r2SCAN ΔSCF on r2SCAN+rVV10 geometries run on a-Al2O3 with OH coverage of 7.2 nm⁻², Si atom (in a molecule with no bond to the surface; bonded to N and 3 C) of intact adsorbed SiMe3(NEt2), θ = 0.90 nm⁻² (remark: not checked against measurements; one small patch, and a learned potential made the glass; the surface is metastable, as it has a lower form) finished: core-level Si 2p3/2 binding-energy shift (relative to Si bonded to N and 3 C in gaseous SiMe3(NEt2)) = -0.08 eV, initial-state part of the Si 2p3/2 shift (relative to Si bonded to N and 3 C in gaseous SiMe3(NEt2)) = 0.67 eV, final-state (screening) part of the Si 2p3/2 shift (relative to Si bonded to N and 3 C in gaseous SiMe3(NEt2)) = -0.75 eV